Calculated properties

r²SCAN gives the (011) Ag2SiO3 surface [P212121] a surface energy of 0.69 J/m2.

r²SCAN predicts that CsBiSiS4 [P21/c] has a depth of the self-trapped hole's level of 1.53 eV and a hole self-trapping energy of 0.53 eV.

the study of a defect (r²SCAN, against HSE06's band edges) gives the Ga self-interstitial (Ga_{i}) in Bi3Ga5O12 [Ia-3d] a defect's formation energy in mid-gap, under the growth that favours it of 4.17 eV and an interstitial's formation energy in mid-gap, from its element of 2.08 eV.

r²SCAN predicts that ScCrC2 [Pnma] has a density of 4.86 g/cm³, an energy above competing phases of 99 meV/atom, a cohesive energy of 5.98 eV/atom and a states at Fermi level of 0.47 per eV per atom.

r²SCAN+D4 predicts that the (021) surface of YAlC [Cmcm] has a work function of 2.87 eV.

r²SCAN predicts that the C self-interstitial (C_{i}) in Nb3C [Pmmn] has a binding energy of one added C atom of 0.48 eV, a volume that one added C atom takes up of 6.7 Å³ and a change of the cell's net moment with one C atom added of 0.00 μB.

r²SCAN predicts that Sr8Bi11PO38 [P2] has an electronic permittivity by r2SCAN of 4.37.

r²SCAN gives the Ni interstitial (Ni_{i}) in Zr4N [Cmce] a binding energy of one added Ni atom of -0.73 eV, a volume that one added Ni atom takes up of 14.2 Å³ and a change of the cell's net moment with one Ni atom added of 0.00 μB.